First-principles data

With r2SCAN, we obtain for ZnIr2Ni [#119] a net moment of 0.0 μB/atom.
With r2SCAN, we obtain for sulvanite Cu3NbSe4 [P-43m] a net moment of 0.0 μB/atom.
With LDA, we obtain for Ir2ReB2 [#139] a net moment of 0.0 μB/atom.
Calculations on Sn2Pt2Ac [#139] with r2SCAN yield a net moment of 0.0 μB/atom.
Calculations on Au3Mg [#139] with r2SCAN yield a net moment of 0.0 μB/atom.
With r2SCAN, we obtain for ZnCdK2P2 [#187] a net moment of 0.0 μB/atom.
With r²SCAN+U, we obtain for FeCuBa2O5 [#26] (remark: the magnetic order is undecided) a net moment of 0.5 μB/atom.
Calculations on FeLaBaH7 [#216] with r2SCAN yield a net moment of 0.0 μB/atom.
With r2SCAN, we obtain for Rb3Pb2F11 [I4/mmm] a net moment of 0.0 μB/atom.
Calculations on SrErAl4 [P6/mmm] with r2SCAN (remark: 4f moments left out) yield a net moment of 0.0 μB/atom.
Calculations on CuK6AsO2 [#12] with r²SCAN+rVV10 yield a net moment of 0.0 μB/atom.
With PBE, we obtain for Be2Pt2Ni3 [#139] a net moment of 0.0 μB/atom.